Calculated properties

| crystal | space group | case | theory | remark | result |
|---|---|---|---|---|---|
| ZrO2 | Pca21 | Ba on Zr's site | DD-RSH-CAM | this charge state isn't settled | distance from the Ba atom to its nearest neighbour, O (charge +4) 2.46 Å; displacement of the Ba atom from the lattice site (charge +4) 0.41 Å; distance from the Ba atom to its nearest neighbour, O (charge +1) 2.45 Å; displacement of the Ba atom from the lattice site (charge +1) 0.39 Å; distance from the Ba atom to its nearest neighbour, O (charge -1) 2.36 Å; displacement of the Ba atom from the lattice site (charge -1) 0.23 Å |
| wurtzite ZnO | P6_3mc | Zn-site Ba | DFT-HSE06 | this charge state isn't settled | distance from the Ba atom to its nearest neighbour, O (charge 0) 2.40 Å; displacement of the Ba atom from the lattice site (charge 0) 0.15 Å |
| PbZrO3 | Pbam | Ba on Pb's site, on the 4h site with 8 O neighbours at a mean 2.73 Å | DFT-HSE06 | this charge state isn't settled | distance from the Ba atom to its nearest neighbour, O (charge +2) 2.56 Å; displacement of the Ba atom from the lattice site (charge +2) 0.44 Å; distance from the Ba atom to its nearest neighbour, O (charge 0) 2.65 Å; displacement of the Ba atom from the lattice site (charge 0) 0.30 Å |
| MgO | Fm-3m | Mg-site Ba | DFT-HSE06 | - | distance from the Ba atom to its nearest neighbour, O (charge +1) 2.25 Å; displacement of the Ba atom from the lattice site (charge +1) 0.01 Å; distance from the Ba atom to its nearest neighbour, O (charge 0) 2.36 Å; displacement of the Ba atom from the lattice site (charge 0) 0.00 Å |